First-principles data

With DFT (PBEsol), we obtain for trigonal PdAg2Br6 (P-31m) a K0 of 54 GPa.
With HISS, we obtain for triclinic AgCuZnSiTe2Se2 (P1) a K0 of 55 GPa.
Calculations on monoclinic Y4AsP2Se (P2/m) with HSE06 hybrid DFT yield a K0 of 87 GPa.
With MACE-MPA-0 (machine-learned potential), we obtain for monoclinic ordered Mg0.5Cd0.25Hg0.25Te (Pm) a K0 of 20 GPa.